Calculated properties

* BaAgAu2In (I-4m2): DFT (r2SCAN) mean Bader atomic volume of barium 26.4 Å3, mean Bader atomic volume of silver 22.0 Å3, mean Bader atomic volume of gold 27.6 Å3, mean Bader atomic volume of indium 22.3 Å3
* Cr2Ni3Pt3 (Pmmm): DFT (r2SCAN) mean Bader atomic volume of chromium 9.6 Å3, mean Bader atomic volume of nickel 11.1 Å3, mean Bader atomic volume of platinum 17.3 Å3
* Zr4Ni2Al5 (P2/m): DFT (r2SCAN) mean Bader atomic volume of zirconium 15.5 Å3, mean Bader atomic volume of nickel 17.9 Å3, mean Bader atomic volume of aluminum 19.4 Å3
* CsRbGeSeS2 (C2/m): r2SCAN+rVV10 mean Bader atomic volume of cesium 39.8 Å3, mean Bader atomic volume of rubidium 28.9 Å3, mean Bader atomic volume of germanium 14.1 Å3, mean Bader atomic volume of selenium 42.6 Å3, mean Bader atomic volume of sulfur 36.3 Å3
* Sc2NiOs3 (R-3m): DFT (r2SCAN) mean Bader atomic volume of scandium 10.4 Å3, mean Bader atomic volume of nickel 13.3 Å3, mean Bader atomic volume of osmium 20.2 Å3
* Ag5O2(PO4)2 (P-1): DFT (r2SCAN) mean Bader atomic volume of silver 16.5 Å3, mean Bader atomic volume of phosphorus 2.9 Å3, mean Bader atomic volume of oxygen 14.1 Å3
* MnFeO3 (Ibca): r2SCAN+U mean Bader atomic volume of manganese 8.5 Å3, mean Bader atomic volume of iron 7.8 Å3, mean Bader atomic volume of oxygen 12.1 Å3
* Rb3Pb2CeSe6 (C2/m): r2SCAN+rVV10 mean Bader atomic volume of rubidium 28.8 Å3, mean Bader atomic volume of lead 25.2 Å3, mean Bader atomic volume of cerium 19.9 Å3, mean Bader atomic volume of selenium 38.1 Å3